DFT results

With r2SCAN meta-GGA, we obtain for AuBaSi [P$\bar{6}$m2, hexagonal] a mean density of states in a window of roughly ±0.2 eV centred on E$_F$ of 0.723 states/eV per atom, an avg. Fermi velocity v$_F$ of 4.213 10⁵ m/s, a Drude ħω_p (rms average over x, y and z) of 4.453 eV, a bare in-plane plasma frequency ω$_p$,ab of 5.364 eV, an unscreened plasma frequency along c of 1.389 eV and a bulk resistivity × MFP, directional mean of 17.04 10⁻¹⁶ Ω m².

Calculations on NiPt$_2$Co [P2/m, monoclinic] (-1.2% biaxial strain in the (001) plane) with HSE06 hybrid DFT yield a mean density of states in a window of roughly ±0.2 eV centred on E$_F$ of 0.274 states/eV per atom, a spin polarization near the Fermi level of -1.11 %, a largest single-site spin moment (m$_{max}$) of 2.243 Bohr magnetons, a total energy per atom referenced to zero strain of 5.631 meV per atom and an average in-plane stress (tensile positive) of -5.645 GPa.

Calculations on TiAg2Al [Fm-3m] with r2SCAN meta-GGA yield a mean density of states in a window of roughly ±0.2 eV centred on E$_F$ of 0.495 states/eV per atom and an avg. Fermi velocity v$_F$ of 4.499 10⁵ m/s.

Calculations on Nb$_2$C [P$\bar{3}$m1, trigonal] (-2.4% uniaxial strain along [0001]) with HSE06 hybrid DFT yield a mean density of states in a window of roughly ±0.2 eV centred on E$_F$ of 0.249 states/eV per atom, an avg. Fermi velocity v$_F$ of 4.099 10⁵ m/s, a total energy per atom referenced to zero strain of 9.684 meV per atom and an applied uniaxial stress (σ > 0 for tension) of -10.14 GPa.

Calculations on NiCoHfSi$_2$ [I$\bar{4}$m2, tetragonal] with HSE06 hybrid DFT yield a mean density of states in a window of roughly ±0.2 eV centred on E$_F$ of 0.230 states/eV per atom, a spin polarization near the Fermi level of 14.44 %, a shear modulus (VRH average) of 101.0 GPa, a Young's modulus (Voigt–Reuss–Hill average) of 254.7 GPa, a single-crystal elastic constant C11 of 287.8 GPa and a single-crystal elastic constant C12 of 108.2 GPa.

With DFT (PBEsol), we obtain for IrPtGe$_2$ [Pmc2$_1$, orthorhombic] a mean density of states in a window of roughly ±0.2 eV centred on E$_F$ of 0.158 states/eV per atom, a shear modulus (VRH average) of 81.17 GPa, a Young's modulus (Voigt–Reuss–Hill average) of 212.3 GPa, a Poisson's ratio (Voigt–Reuss–Hill average) of 0.308, a longitudinal acoustic velocity (polycrystalline average) of 4.564 km/s and a polycrystalline shear wave velocity of 2.404 km/s.

Calculations on ScMnAsO [P4/nmm] (+1% biaxial strain in the (001) plane, other dimensions held) with r2SCAN meta-GGA yield a mean density of states in a window of roughly ±0.2 eV centred on E$_F$ of 0.423 states/eV per atom, a spin polarization near the Fermi level of 7.16 %, a largest single-site spin moment (m$_{max}$) of 3.737 Bohr magnetons, a total energy per atom referenced to zero strain of 1.629 meV per atom and an average in-plane stress (tensile positive) of 1.807 GPa.

Calculations on Pt$_4$MoNb [Pmmm, orthorhombic] with r²SCAN+SOC yield a mean density of states in a window of roughly ±0.2 eV centred on E$_F$ of 0.564 states/eV per atom.

With MS1, we obtain for ScHfAl4 [F-43m] a mean density of states in a window of roughly ±0.2 eV centred on E$_F$ of 0.332 states/eV per atom.

With rMS-RPBEl, we obtain for Hf4CuGaC2 [P-6m2] a mean density of states in a window of roughly ±0.2 eV centred on E$_F$ of 0.476 states/eV per atom.

With DFT (PBEsol), we obtain for BeAg2SnTe4 [I-42m] (+1.5% shear strain between [100] and [001]) a mean density of states in a window of roughly ±0.2 eV centred on E$_F$ of 0.199 states/eV per atom, a total energy per atom referenced to zero strain of 0.471 meV per atom and a shearing stress of 0.340 GPa.

Calculations on MgPd$_2$Zr [Fm$\bar{3}$m, cubic] with MS-B86bl yield a mean density of states in a window of roughly ±0.2 eV centred on E$_F$ of 0.601 states/eV per atom.